Calculated properties

hydroxylated anatase TiO2(001) at a terminal OH coverage of 4.7 nm⁻², surface Ti atom (bonded to 5 O, and to I of the adsorbate; 1.6 Å below the adsorbate-free surface's top heavy atom; one of 3 alike) beside intact adsorbed HfI4, coverage 0.78 per nm² | r²SCAN on r²SCAN+rVV10 geometries (remark: the real surface's full reconstruction is left out; less sure, as electrons probably drifted into a level that the hole pulls down) | final-state partial charge on Ti from Bader analysis, including the charge of the core hole: 2.05 e